Within PBE+D3(BJ), the (001) surface of ZnSnO3 (C2/m) (11.8 Å film) (remark: doubtful: it includes the strain energy of another functional's geometry) is found to have a surface energy γ of 0.9 J/m^2.
The (11-20) surface of PbSnSSe (R3m) (6.3 Å film) was studied in DFT (PBEsol), where its VBM depth below vacuum equals 4.3 eV.
Within r2SCAN+D3(BJ)-ATM, S substituting for N (S_N) (next to 1 Hf, 3 Ti and 2 Zr) in HfZr2Ti3N6 (Cm) (16.7% S) is found to have a near-Fermi-level density of states (DOS, window half-width ≈ 0.4 eV) of 0.398 states/eV per atom.
Ga substituting for Mg in Mg3ZnO4 (Pm-3m) (1 in 12) was studied in B3LYP (remark: doubtful: the moment doesn't fit the electron count, so bands are partly filled on this k-mesh), where its calculated maximum gap around the Fermi energy equals 3.187 eV, its calculated occupied-unoccupied gap equals 0.000 eV, its total spin magnetic moment of the cell equals 0.750 μB and its maximum local spin moment equals 0.162 μB.
anatase-type ZrO2(110) surface (I41/amd) (5.6 Å film) was studied in DFT-LDA, where its surface energy γ equals 1.7 J/m^2. Experiment gives ZrO2 (amorphous) a mean surface energy of 0.7 J/m² (surface enthalpy, derived from experimental data).
Within HSE06@PBE, a neutral vacancy on the Se sublattice (V_Se) (site 2 of 3) in Zn5SSe3Te (Imm2) (30-atom cell) is found to have a calculated maximum gap around the Fermi energy of 2.108 eV and a calculated occupied-unoccupied gap of 2.108 eV.
Within DFT (PBE), Mn substituting for Fe (Mn_Fe) in FeTeSe (Pmn21) (12.5% Mn) is found to have a calculated occupied-unoccupied gap of 0.000 eV.
Ac(110) surface (Fm-3m) (5.9 Å film) was studied in DFT-LDA (remark: doubtful), where its near-Fermi-level density of states (DOS, window half-width ≈ 0.2 eV) equals 2.139 states/eV per atom.
Within DFT-LDA, Te substituting for Se (Te_Se) (next to 3 Ta) in TaWSe4 (P-6m2) (1 in 16) is found to have a near-Fermi-level density of states (DOS, window half-width ≈ 0.4 eV) of 0.371 states/eV per atom.
A neutral Sn-on-Si antisite (site 4 of 5) in SnSi5C6 (P3m1) (48-atom cell) was studied in HSE06@PBE, where its calculated maximum gap around the Fermi energy equals 1.761 eV and its calculated occupied-unoccupied gap equals 1.761 eV.
Within DFT-LDA, a nanosheet of In2Sb2TeSe5 (remark: doubtful) is found to have a conduction band minimum below the vacuum level of 5.2 eV.
Within PET-OMat-S (machine-learned potential), the (10-10) surface of wurtzite InAs (P63mc) (14.9 Å film) is found to have a surface energy γ of 0.4 J/m^2. As measured, InAs (F-43m) has a surface energy of 0.43 J/m² (single crystal, (110) face, indentation).
Within PET-OMAD-S+D3(BJ) (machine-learned potential), Bi2As2SeTe5 (P2/m) is found to have a bulk elastic modulus of 47 GPa.
Within DFT (r2SCAN), a neutral Sb antisite on the Sc site (Sb_Sc) in half-Heusler ScNiSb (48-atom cell) is found to have an average displacement of first-nearest-neighbor atoms away from the defect site of -0.009 Å and a max. displacement of host atoms of 0.069 Å.
Within DFT (PBE), Al substituting for Ge (Al_Ge) in Mn3Ge (P63/mmc) (1 in 6) (remark: doubtful) is found to have a near-Fermi-level density of states (DOS, window half-width ≈ 0.4 eV) of 1.104 states/eV per atom, a spin polarization P close to the Fermi level of 22.96 %, a total spin magnetic moment of the cell of 28.83 μB and a maximum local spin moment of 1.640 μB.
Within DFT (PBE), InAlO3 (C2/m) is found to have an orientationally averaged electronic relative permittivity εr,∞ of 3.700 and a directionally averaged long-wavelength refractive index of 1.924.